crystal, space group, functional, remark, energy of formation [eV per atom]
Pb2TiSnO6, Fm-3m, PW91, doubtful: it includes the strain energy of another functional's geometry, -1.8
SrAl2SnO6, I-42m, SCAN, -, -2.8
Ta3Si4C5Ge2, Cm, PET-OMat-S (machine-learned potential), -, 0.2
LaScAl2O6, I-42m, AM05, doubtful: it includes the strain energy of another functional's geometry, -3.2